DFT results

baddeleyite-type hafnium oxide, Co incorporated on the Hf sublattice (CoHf), N↑ − N↓ equivalent to 4 μB at q = -1 and 3 μB at q = -2
functional: hybrid DFT (HSE06)
remark: the host also self-traps holes; such barriers missed their lab check, and real ones can be far lower
ΔEb for h⁺ capture (Marcus), initial charge state -2: 0.38 eV